DFT results

At the r²SCAN+rVV10 level, a surface Co atom (bonded to 9 Co, and to O of the adsorbate; 0.1 Å above the adsorbate-free surface's top heavy atom; one of 3 alike) beside intact adsorbed OH on pristine cobalt (0001) substrate (areal coverage of 1.19 per square nanometer) shows a lower end of the Co–Co bond-length range of 2.41 Å, a longest Co–Co bond length of 2.58 Å and a distance from surface Co to the bonded O atom of the adsorbate of 1.98 Å.